DFT results

FeSnF₅ in I4, tetragonal / r²SCAN / density 4.09 g/cm³ / energy above competing phases 78 meV/atom / cohesive energy 4.21 eV/atom
BiNi3O6 in Cmcm / r²SCAN+rVV10 (remark: the magnetic order is undecided) / magnetic moment 0.30 μB/atom
Pb₂MoO₅ (dilead molybdate) in C2/m, monoclinic / r²SCAN / magnetic moment 0.00 μB/atom
CoFeO₂(OH)₂ in Pm, monoclinic / r²SCAN+rVV10 / formation energy -1.35 eV/atom
MgZn₂Be₂Se₅ in C2, monoclinic / r²SCANh / magnetic moment 0.00 μB/atom
GdMo6Se8 in R-3 / r²SCAN (remark: the magnetic order is undecided) / magnetic moment 0.00 μB/atom
Li₂MgVH₆ in R3, rhombohedral / r²SCAN / volume 8.9 Å³/atom
Fe₂SbSe₄Br in I4/m, tetragonal / r²SCAN+rVV10 / largest atomic moment 3.23 μB / magnetisation 0.00 T / lead of parallel spins over the best other order -456 meV per magnetic atom
Ti2V2O9 in R-3m / r²SCAN / theoretical band gap 2.62 eV
Mg₄Ni₃O₈ in I4/mmm, tetragonal / r²SCAN+U+rVV10 / density 4.68 g/cm³ / energy above competing phases -10 meV/atom
YMn₂Ge₂ in I4/mmm, tetragonal / PBEsol / theoretical band gap 0.00 eV
Mg₂ScO₂(BO₃) in P2/m, monoclinic / r²SCAN / density 3.36 g/cm³ / energy above competing phases 65 meV/atom / cohesive energy 6.19 eV/atom